Calculated properties

formula, space group, case, method, remark, result
anatase TiO2 with 1 Y for Ti and 1 Ta for Ti in 16 formula units, -, "lowest arrangement found, stress-free, space group P1", r2SCAN+rVV10, not checked against measurements, mean bond length of Ti 1.946 Å; shortest bond of Ti 1.806 Å; effective coordination number of Ti 5.8; largest displacement of Ti from its ideal site 0.17 Å; mean bond length of Y 2.163 Å; shortest bond of Y 2.121 Å
bare α-Al2O3(0001), -, "surface Al atom (bonded to H and 3 O; 0.6 Å above the adsorbate-free surface's top heavy atom; one of 2 alike) beside reacted SiH2 (split into Si (on O) and 2 × H (on Al)), coverage 0.73 per nm²", r2SCAN ΔSCF on r2SCAN+rVV10 geometries, "its lab check passed, but had no case like this; other products may be lower", core-level Al 2p3/2 binding-energy shift (relative to the substrate's own line) -0.91 eV; initial-state part of the Al 2p3/2 shift (relative to the substrate's own line) -1.23 eV; final-state (screening) part of the Al 2p3/2 shift (relative to the substrate's own line) 0.32 eV
H-terminated Si(111) with one H per top-layer Si atom, -, "etch step (*Si)SiBr3 + Br2(g) → *SiBr + SiBr4(g) (Br2 breaking the last Si-Si back bond), surface unit cell of 1.15 nm²", r2SCAN+rVV10, -, length of the new Si-Br bond in the product 2.26 Å
amorphous oxide of In and Zn in the atomic ratio 1:3, -, "In atom (bonded to 5 O; to 6 O without the defect; 2.56 Å from the defect) at an O vacancy (charge +2; the missing O was bonded to 1 In and 3 Zn; nearest metals Zn at 2.0 Å, Zn at 2.3 Å, In at 2.6 Å, Zn at 2.7 Å and Zn at 3.3 Å)", HSE06 on r2SCAN geometries, "such values missed their lab check, which had only other elements; a learned potential made the glass", quadrupole coupling C_Q of ¹¹⁵In 321 MHz
CHC(C)CHCHC* → CHCHC* + CHCC* on Si-terminated NiSi2(111), -, -, rev-vdW-DF2, this method missed its lab check; the surface itself rearranges, activation barrier from the adsorbed reactant 1.01 eV
Rh, Fm-3m, Mn at a substitutional site, GGA-PBEsol, -, local magnetic moment of the Mn defect atom along the cell's 2.81 μB
4H-CSi, P63mc, "Co substitutional on Si, 4H polytype, charge 0, spin 1/2, on the hexagonal site of Si, about Cs symmetry, nucleus: C with 3 Si at 1.88 to 1.90 Å and 1 Co at 1.93 Å, 1.93 Å from the atom with the most spin", HSE, may be spin-contaminated, isotropic ¹³C hyperfine coupling a -44.3 MHz; axial ¹³C hyperfine coupling b (A∥ = a + 2b) -16.1 MHz; net spin on the atom (in its Voronoi cell) -0.180 electrons; net s spin on the atom (in its PAW sphere) -0.010 electrons; net p spin on the atom (in its PAW sphere) -0.108 electrons
AlI adsorbate on Mo(111), -, -, detailed balance with unit sticking on rev-vdW-DF2, this method missed its lab check on binding energies, log10 of the desorption rate constant in s⁻¹ (200 °C) -23.8; log10 of the desorption rate constant in s⁻¹ (300 °C) -16.8; log10 of the desorption rate constant in s⁻¹ (400 °C) -12.0